LDA on r2SCAN+rVV10 geometries gives an unsupported (001) nanosheet comprising 6 cationic layers of orthorhombic Pca21-ZrO2 (1 Sn_Zr per 1×2 surface cell (53 Å²) in cation layer 1 from the P− surface, 2 × (OH⁻ on P+, H⁺ on P−) adsorbed per cell, polar axis ∥ [001]) (remark: not checked against measurements) a solution energy (taking up rutile SnO2 and giving off monoclinic ZrO2) of 0.124 eV per Sn.